At the r2SCAN level, a CuIn<sub>4</sub>(0 0 1) slab (space group P4/nbm) (d<sub>slab</sub> = 11.5 Å) (remark: doubtful) shows a surface energy of 0.51 J/m2.
At the r2SCAN level, a CoAl<sub>6</sub>Ge<sub>2</sub>(10-10) slab (space group P-62m) (d<sub>slab</sub> = 17.2 Å) shows a work function of 3.99 eV.
According to SCAN+rVV10, NbMoCr2C2 (space group P4mm) has a density of states within about 0.4 eV of the Fermi level of 0.623 states/eV per atom.
At the SOGGA level, a CuAlF<sub>6</sub>(11-20) slab (space group R-3) (d<sub>slab</sub> = 9.7 Å) shows a largest spin moment on one atom of 1.094 μB.
According to PBEsol, a Fe<sub>2</sub>Co<sub>5</sub>Ge(1 0 0) slab (space group Pbam) (d<sub>slab</sub> = 12.2 Å) has a mean distance to the nearest neighbour of 2.359 Å, a distance between the film's outermost nuclei of 11.41 Å and a shortest distance between two atoms of 2.297 Å.
At the r2SCAN+SOC level, Ti substituting for Nb (site 3 of 4) in Ta3Nb5P8 (space group Amm2) (1 in 10) shows a computed gap between filled and empty levels of 0.000 eV.
At the HISS+SOC level, Ge3Si (space group Pmma) shows a computed widest gap near the Fermi level of 1.095 eV and a computed gap between filled and empty levels of 1.095 eV.
According to r2SCAN-L, neutral selenium on the bismuth site in Bi<sub>2</sub>InSe<sub>4</sub>I (space group C2/m) (24-atom supercell, elemental reference states) (remark: doubtful: it includes the strain energy of another functional's geometry) has a formation energy of 2.32 eV.
According to PET-OMat-S (machine-learned potential), La<sub>6</sub>Co<sub>2</sub>Ni (space group P-31m) has a formation energy of -0.12 eV/atom.
According to HISS, the double perovskite RuNiLa₂O₆(010) surface (5.6 Å film) (remark: doubtful: the run may have ended in a false, metastable or unconverged electronic or spin state) has an electron affinity of 3.25 eV.
At the PBEsol level, sodium gallate (space group I-42d) shows a median energy of the optical transitions of 8.917 eV.
At the HSE06 level, I substituting for S in chalcopyrite CuInS2 (space group I-42d) (1 in 16) (remark: doubtful: it includes the strain energy of another functional's geometry) shows a substitution energy of 1.99 eV.